Within r2SCAN+rVV10, a (110) slab of wurtzite-derived Zn₃MoN₄ is found to have a surface energy per unit area of 1.25 J/m^2. Ti₃O₅ (Cmcm) was studied in r2SCAN, with independent particles, where its film k at 193 nm equals 1.07, its index of refraction of the film at 193 nm equals 2.20 and its thickness needed to block 193 nm light to OD 3 equals 98 nm. Within DFT-r2SCAN, a (010) slab of BaY₂NiO₅ (Immm) is found to have a surface energy per unit area of 1.05 J/m^2. Within r2SCAN, intrinsic part, bands filled at 300 K, KPd₄Tl₆ (I-42m) is found to have a SHC for spin along the spin-current direction (r2SCAN) of 316 ħ/e S/cm and an intrinsic spin Hall conductivity calculated with r²SCAN of 502 ħ/e S/cm. Rb₂SbF₅ (Cmcm) (gap: HSE06, wavelength: 589, thickness: 500) was studied in DFT-r2SCAN, where its calculated Kane energy parameter of the lowest vertical band-to-band transition equals 0.04 eV. A (10-14) slab of HgCdTe₂ (R3m) was studied in r2SCAN+rVV10, where its surface energy per unit area equals 0.34 J/m^2. ZrW₄O₁₂ (P2₁/c) was studied in r2SCAN+rVV10, where its G equals 81 GPa and its modulus of elasticity equals 208 GPa. Within r2SCAN+U with the gap of HSE06, with independent particles, Gd₂W₄O₁₅ (P2₁/c) is found to have a film k at 193 nm of 0.68 and an index of refraction of the film at 193 nm of 2.69. Within DFT-r2SCAN, Pd₆Ag₃Ge (C2/m) is found to have a G of 33 GPa and a modulus of elasticity of 91 GPa. Within DFT-r2SCAN, LaY₂Pd (Pnma) is found to have a net magnetic moment μ of 0.22 Bohr magnetons per atom. The (0001) surface of BaZn(BO3)F (P-6) was studied in DFT-r2SCAN, where its surface energy per unit area equals 0.69 J/m^2. CdGaSbTe (R3m) was studied in strained cells' levels (r2SCAN, without spin-orbit coupling), where its deformation potential E_def of the valence band equals 2.2 eV. Within vdW-DF3-opt2, Sc₄SbTe₃ (I4/mmm) is found to have a net magnetic moment μ of 0.00 Bohr magnetons per atom. Within r2SCAN, from the optical spectrum, HoAu₃Al₇ (R-3c) is found to have a plasma frequency of the Drude term of 3.65 eV. Within r2SCAN+rVV10, La₂SiP (Cmcm) is found to have a mass per unit volume of 5.16 g/cm^3, a formation energy ΔE_cp relative to the most competing phases of 14 meV/atom, a cohesive energy of 5.51 eV per atom and a density of states at the Fermi energy of 0.42 per eV per atom. Within DFT-r2SCAN, Rh3Sb (Pm-3m) is found to have a mean atomic volume of 15.1 Å³/atom.